formula  space group  theory  result  observed
BiLuF<sub>6</sub>  P-6, no. 174  r²SCAN  electronic permittivity by r2SCAN 2.77  -
Pa<sub>2</sub>BaO<sub>6</sub>  P6<sub>3</sub>/mcm, no. 193  r²SCAN  density 6.79 g/cm³; energy above competing phases 99 meV/atom; cohesive energy 7.23 eV/atom  -
HgRb<sub>2</sub>S<sub>2</sub>  Ibam, no. 72  r²SCAN  volume 32 Å³/atom  -
Nb2O3I4  C2  HSE06+D3  magnetic moment 0.0 μB/atom  -
PdCrP  Pnma, no. 62  GGA-PBE  formation energy -0.4 eV/atom  -
V4C3N  Pm-3m  r²SCAN  volume 9 Å³/atom  -
SnSb2  P-3m1  r²SCAN  magnetic moment 0.0 μB/atom  -
vulcanite copper monotelluride  Pmmn, no. 59  r²SCAN  density 6.58 g/cm³; cohesive energy 3.16 eV/atom; states at Fermi level 0.35 per eV per atom  density = 7.09 g/cm³ (orthorhombic, 298 K), cohesive energy = 578 kJ/mol (heats of formation)
HfMgF<sub>6</sub>  Fm-3m, no. 225  r²SCAN0  calculated least direct gap 11.02 eV; density 4.24 g/cm³; energy above competing phases -7 meV/atom  -
CaGe<sub>2</sub>Cl<sub>4</sub>  R-3m, no. 166  HSEsol  formation energy -1.4 eV/atom  -
BiCd  R-3m, no. 166  r²SCAN  volume 36 Å³/atom  -
AlNi<sub>3</sub>Lu<sub>2</sub>Si<sub>4</sub>  Ibam, no. 72  GGA-PBE  formation energy -0.7 eV/atom  -